Simulation summary

1. tetragonal ZnAcPO (P4/nmm), (100) surface, 10.2 Å slab: HSE06 electron affinity 2.41 eV
2. monoclinic HgK$_{2}$Cl$_{4}$ (C2/m): PBEsol calculated band gap 2.34 eV
3. Sr2Pt2Pd2P3 (I-4m2): PBEsol formation energy -0.98 eV/atom
4. YZrGe (I4/mmm), As substituting for Ge, 1 in 10: WC (remark: doubtful: it includes the strain energy of another functional's geometry) substitution energy -0.93 eV
5. orthorhombic GaIn$_{2}$As$_{2}$Sb (Pmm2), aluminum atom occupying a gallium lattice site (Al$_\text{Ga}$) (next to 4 As), sublattice concentration 1/4: r²SCAN lattice constant a 4.311 Å, lattice constant b 4.324 Å, lattice constant c 18.40 Å, mean distance from the doped site to its 4 nearest neighbours 2.518 Å, change in volume per atom -0.133 %
6. tetragonal RhWTi$_{2}$ (P4/mmm), (110) surface, 6.6 Å slab: r²SCAN calculated band gap 0.00 eV
7. Cd3PCl3 (Pm), S substituting for P, 1 in 4: HSE06 (remark: doubtful: it includes the strain energy of another functional's geometry) substitution energy 0.19 eV
8. Pd7AlGe2 (I4/mmm), (100) surface, 8.0 Å film: r2SCAN+D3(BJ)-ATM work function 4.69 eV
9. MgZn5O6 (C2/m), neutral Mg-on-Zn antisite (site 1 of 3), 36-atom cell, from the pure elements: SevenNet-l3i5 (machine-learned potential) formation energy -2.82 eV
10. tetragonal ordered GaP$_{0.25}$As$_{0.25}$Sb$_{0.5}$ (I$\bar{4}$), nitrogen atom occupying a phosphorus lattice site (N$_\text{P}$), sublattice concentration 1/4: r²SCAN substitution energy 1.34 eV
11. orthorhombic In$_{2}$RhS$_{4}$ (Imma), neutral indium vacancy defect (Vac$_\text{In}$) (4-fold site), supercell of 28 atoms: r²SCAN density of states within about 0.4 eV of the Fermi level 0.140 states/eV per atom
12. monoclinic ordered In$_{0.5}$Ga$_{0.5}$N (Cc), neutral gallium vacancy defect (Vac$_\text{Ga}$) (site 2 of 2), supercell of 32 atoms: N12 net spin moment of the cell 3.001 μB, largest spin moment on one atom 0.563 μB
13. LaRuSi2 (P21/m), (010) surface, 10.2 Å film: PBEsol surface energy 1.59 J/m2
14. rhombohedral Sn$_{2}$Co$_{3}$Ti$_{2}$ (R3m): r²SCAN lattice constant a 4.230 Å, lattice constant c 20.52 Å
15. rhombohedral Ni$_{3}$Co (R$\bar{3}$m): MACE-MPA-0 (machine-learned potential) elastic constant C44 89.90 GPa, Poisson's ratio (Hill average) 0.295, longitudinal speed of sound in a polycrystal 6.260 km/s, transverse speed of sound in a polycrystal 3.375 km/s, elastic Debye temperature 505.2 K
16. Fe4IrCoSi2 (P-4m2), Sn substituting for Si, 1 in 8: PBEsol lattice constant a 4.014 Å, lattice constant c 5.721 Å, mean distance from the doped site to its 14 nearest neighbours 2.688 Å, change in volume per atom 2.480 %
17. La2Cu3PtGe4 (P-4m2), neutral La vacancy, 30-atom cell: PBEsol density of states within about 0.4 eV of the Fermi level 0.483 states/eV per atom
18. tetragonal ZnAg$_{2}$GeTe$_{4}$ (I$\bar{4}$2m), bismuth atom occupying a tellurium lattice site (Bi$_\text{Te}$), sublattice concentration 1/16: optPBE-vdW (remark: doubtful: it includes the strain energy of another functional's geometry) substitution energy 0.90 eV
19. rhombohedral Ba$_{2}$PI (R$\bar{3}$m): PBEsol hole mass (harmonic mean over directions) 1.234 m_e, shear modulus (Hill average) 15.34 GPa, Young's modulus (Hill average) 39.06 GPa, elastic constant C11 51.81 GPa, elastic constant C12 16.71 GPa
20. orthorhombic AlSc$_{6}$Mg$_{5}$ (Cmmm), tin atom occupying a magnesium lattice site (Sn$_\text{Mg}$) (next to 6 Mg and 8 Sc), sublattice concentration 1/15: LDA (remark: doubtful: it includes the strain energy of another functional's geometry) substitution energy -1.94 eV
21. tetragonal NbHf$_{4}$N$_{4}$ (I4/m): HSE06 density of states within about 0.4 eV of the Fermi level 0.250 states/eV per atom
22. Cu2SiSe3 (Cc): PET-OMat-S (machine-learned potential) volume 21.3 Å³/atom
23. orthorhombic Al$_{5}$ZnSc$_{6}$ (Cmmm), (010) surface, 7.1 Å slab: PBEsol surface energy 1.52 J/m2
24. rhombohedral TaCaN$_{2}$ (R$\bar{3}$m), (11$\bar{2}$0) surface, 9.4 Å slab: LDA (remark: doubtful: it includes the strain energy of another functional's geometry) surface energy 2.33 J/m2